r²SCAN+rVV10 run on TaNb2WS8 (Pmm2) finished: electronic DOS in a window of about ±0.4 eV centered on the Fermi energy = 0.501 states/eV per atom
DFT (PBEsol) run on Ti₄TaMo₃C₆ (P1) finished: electronic DOS in a window of about ±0.4 eV centered on the Fermi energy = 0.432 states/eV per atom, ΔH_mix relative to Ti₂Ta₂C₃ (C2/m) and Ti₂Mo₂C₃ (C2/m) = 2.705 meV atom⁻¹
hybrid DFT (HSE06) run on Y8Ge5S (I-4), Al substituting for Ge (site 2 of 2), 1 in 10 (remark: doubtful: the cells may differ in a second way, such as a distortion that only some of them made, so their differences needn't come from the stated change) finished: electronic DOS in a window of about ±0.4 eV centered on the Fermi energy = 0.566 states/eV per atom
r²SCAN+SOC run on Nb₃Zn (Pm3̄n), neutral Nb vacancy, 32-atom simulation cell finished: electronic DOS in a window of about ±0.4 eV centered on the Fermi energy = 1.076 states/eV per atom